Compound  Symmetry  System  Theory  Remark  Result
InGaSe₃  P6₃/mmc, #194  -  WC  doubtful: it includes the strain energy of another functional's geometry  formation energy -0.4 eV/atom
Sn₅S₂Se₃  R-3m, #166  -3% uniaxial strain along [100], other dimensions held  CHGNet 0.3.0 (machine-learned potential)  -  energy relative to the unstrained cell 3.574 meV/atom; uniaxial stress, positive in tension -1.333 GPa
In₂Ga₂P₂SbAs  Pmm2, #25  -  SevenNet-0 (machine-learned potential)  -  formation energy -0.2 eV/atom
Au₂Ni₂In  P3m1, #156  -  DFT-PBEsol  -  density 13.46 g/cm³; mean distance to the nearest neighbour 2.634 Å; lattice constant a 2.865 Å; lattice constant c 21.73 Å; mean distance from the Ni site to its 12 nearest neighbours 2.724 Å
Sr₂PbTiO₆  P4/mmm, #123  -  DFT (r2SCAN)  -  formation energy -2.6 eV/atom
Sr2RuPbO6  P4/mmm  -  MACE-MPA-0 (machine-learned potential)  -  volume 14 Å³/atom
NbW₇  Im-3m, #229  -  LDA (VWN)  -  density of states within about 0.2 eV of the Fermi level 0.451 states/eV per atom
Sc4Y3N7  C2/m  -  DFT (r2SCAN)  doubtful  mean electron effective mass 0.23 m_e